Computed values

PrSCl [P2₁/c, monoclinic] by DFT (PBE) (remark: 4f levels left out) => computed least direct gap 2.91 eV
half-Heusler AlLiSi by DFT (PBE) => computed least direct gap 1.74 eV
PaYBa₂O₆ [Fm-3m, cubic] by HSE06 hybrid DFT => computed least direct gap 5.56 eV
orthorhombic PbCsBr₃ [Pnma, orthorhombic] by HSE06 hybrid DFT => computed least direct gap 4.06 eV
CrLi₂Cl₃F [C2/m, monoclinic] by r2SCAN+U => computed least direct gap 1.54 eV
KAg3Te2 [C2/m] by HSEsol => computed least direct gap 0.94 eV, density 6.29 g/cm³, energy above competing phases -21 meV/atom
Pb₃O₄ [C2/m, monoclinic] by HSE06 hybrid DFT => computed least direct gap 2.21 eV
Li₂RbF₃ [Cmcm, orthorhombic] by r2SCAN meta-GGA => computed least direct gap 7.63 eV